| Compound | Symmetry | System | Method | Remark | Theoretical band gap [eV] | measured |
|---|---|---|---|---|---|---|
| beta-Mg2V2O7 | - | -1% biaxial strain in the (010) plane | PBEsol | - | 2.7 | - |
| K2MoF5 | P4/mmm | - | TASK | not the ground state | 2.0 | - |
| ordered Mg0.75Cd0.25O | P-6m2 | - | CAM-B3LYP | - | 6.3 | - |
| HfW3S6Te2 | P3m1 | - | vdW-DF3-opt2 | - | 0.0 | - |
| CaOF | C2/m | - | r2SCAN | - | 4.1 | - |
| Cu4Si2Te5S | Cm | - | PBEsol | - | 0.0 | - |
| Ag2ZnSiSSe3 | Cm | - | PBEsol | - | 0.5 | - |
| InGa2AlP4 | Pmm2 | - | vdW-DF3-opt2 | - | 1.4 | - |
| Na3As-type Na3P | - | - | PBEsol | - | 0.4 | - |
| LaLu3S4F4 | Imm2 | - | r2SCAN+D4 | - | 2.7 | - |
| NaAuF6 | R-3m | at 1.5 GPa | HSE06 | - | 4.3 | - |
| LaAg2Al2 | I4/mmm | at 6 GPa | PBEsol+SOC | - | 0.0 | - |
| Sr2MnWO6 | I4/m | - | PBE0-1/3 | not the ground state | 3.9 | - |
| ordered WS1.25Se0.75 | P3m1 | - | rVV10 | - | 0.5 | - |
| Cr2InGaO8 | Imm2 | on the lattice of Mo2InGaO8 | HSE06 | doubtful | 0.8 | - |
| BaCe2Se3 | P-3m1 | - | HSE06 | - | 0.0 | - |
| CdZn3SeTeS2 | Pmm2 | - | GLLB-SC | - | 1.6 | - |
| Ca2Cd2ZnTe5 | R3m | - | HSE06 | - | 1.8 | - |
| SrZn2O3 | Immm | -3% biaxial strain in the (001) plane | RS-DDH | - | 3.3 | - |
| BeH2 | I-42d | -3.6% uniaxial strain along [100], other dimensions held | HSE06 | - | 5.7 | - |
| Mn3PtAs | P-4m2 | - | TM | doubtful: the cell isn't fully relaxed | 0.0 | - |
| CeCoSi3 | Fmm2 | - | r2SCAN+rVV10 | - | 0.0 | CeCoSi3 (BaNiSn3 type, I4mm): band gap 0 eV (a metal, no gap) |
| PtS | P42/mmc | +1% uniaxial strain along [100] | PBEsol | - | 0.5 | PtS (tetragonal, B17, P42/mmc): band gap 0.64 eV (polycrystal, thermal gap, p-type) |
| BaTiAs2 | P6_3/mmc | +3.6% biaxial strain in the (0001) plane | MS2 | - | 0.0 | - |